The (100) surface of Hf2Co2Au (P4/mbm) (10.4 Å film) was studied in r²SCAN, where its near-Fermi-level density of states (DOS, window half-width ≈ 0.2 eV) equals 0.979 states/eV per atom.

The (10-10) surface of Sc3RhPd2Ga3 (P-62m) (19.0 Å film) was studied in PBEsol, where its near-Fermi-level density of states (DOS, window half-width ≈ 0.2 eV) equals 0.679 states/eV per atom.

Within HSE06, a (101̄0)-oriented surface of Al₃PtNb₂ (P6₃/mmc, No. 194) (t_film = 4.5 Å) is found to have a near-Fermi-level density of states (DOS, window half-width ≈ 0.2 eV) of 0.724 states/eV per atom.

PdRhSc₂ (P4/mmm, No. 123) was studied in r²SCAN, where its near-Fermi-level density of states (DOS, window half-width ≈ 0.2 eV) equals 0.504 states/eV per atom and its average v_F equals 5.724 10⁵ m/s.

Within PBEsol, a (100)-cut slab of ZnNiRh₄ (about 13 Å thick, orientation given in the ordered crystal's axes, with cobalt in place of the outermost nickel) is found to have a near-Fermi-level density of states (DOS, window half-width ≈ 0.2 eV) of 1.557 states/eV per atom, a degree of spin polarisation around E_F of -0.11 % and a maximum local spin moment of 1.694 μ_B.

Within HSE06, a (101)-oriented surface of WGe₂ (I4/mmm, No. 139) (t_film = 6.1 Å) is found to have a near-Fermi-level density of states (DOS, window half-width ≈ 0.2 eV) of 0.528 states/eV per atom.

The (10-10) surface of Hf6GaP2 (P-62m) (18.5 Å film) was studied in HSE06, where its near-Fermi-level density of states (DOS, window half-width ≈ 0.2 eV) equals 0.433 states/eV per atom.

Within HISS, Ga₆ZnCa₂ (C2/m, No. 12) is found to have a near-Fermi-level density of states (DOS, window half-width ≈ 0.2 eV) of 0.263 states/eV per atom.